Li2Nb2Se3S in P3m1; MS-PBEl; computed bandgap 0.76 eV